Calculated properties

[GGA-PBEsol] Fe (space group Fm-3m), (111) surface, 11.8 Å film (remark: doubtful): surface energy γ = 3.20 J/m2; vs experiment: Fe (Im-3m): mean surface energy 2.1 J/m² (generally measured just below the melting point)